First-principles data

Q: What does hybrid DFT (HSE06) give for oxygen vacancy in low-density amorphous InGaZnO4 (5.24 g/cm³) (168-atom sample no. 6, Fermi level at the conduction band minimum, against ½O2) (remark: a learned potential made the glass; not checked against measurements)?
A: The formation energy at the most stable site (charge 0) is 2.45 eV.